Q: What does PET-MAD-S 1.6 (machine-learned potential) give for Cd2Si2PSbAs2 (space group No. 5) (uniaxial strain ∥ [010]: +2%) (remark: without LO-TO splitting)?
A: The top optical phonon is 440 cm-1.

Task: estimate the PBEsol result for Cs6OTe2 (space group P-3m1).
Answer: static permittivity 12

Q: What does r2SCAN give for VRh7 intermetallic (space group No. 225)?
A: The lattice constant a is 7.574 Å, the density is 11.79 g/cm³ and the mean distance to the nearest neighbour is 2.678 Å.

Task: estimate the r2SCAN result for K6B2SbAsP2 (space group No. 1).
Answer: energy of formation -0.5 eV/atom

Task: estimate the r2SCAN+D4 result for Mg3AlGaO6 (space group R3m).
Answer: mean electronic relative permittivity 3.106, long-wavelength refractive index (mean over directions) 1.762 and birefringence (extraordinary less ordinary index) -0.009

Q: What does PBEsol give for α-Ta2C?
A: The density of states within about 0.2 eV of the Fermi level is 0.241 states/eV per atom, the Drude plasma energy (mean over directions) is 3.589 eV, the Drude plasma energy (in the basal plane) is 3.457 eV, the Drude plasma energy (along c) is 3.839 eV, the resistivity times mean free path, ρλ (mean over directions) is 22.69 10⁻¹⁶ Ω m² and the resistivity times mean free path, ρλ (in the basal plane) is 24.40 10⁻¹⁶ Ω m².

Task: estimate the HSE06+D3(BJ) result for Cu2SbAsS8 (space group No. 5).
Answer: lowest optical phonon at the zone centre (negative if imaginary) 58.45 cm⁻¹

Task: estimate the PBEsol result for Cs2K2OAt2 (space group No. 139) (remark: doubtful).
Answer: static permittivity 7